Computed values

Ba2In3GaAl4 (space group P-4m2, tetragonal) | r²SCAN | Ga 4s orbital occupancy per atom 1.2 | occupied Ga 4s band center relative to the Fermi level -6.00 eV | Ga 4p orbital occupancy per atom 2.2 | occupied Ga 4p band center relative to the Fermi level -2.92 eV | Al 3p orbital occupancy per atom 2.2 | occupied Al 3p band center relative to the Fermi level -3.09 eV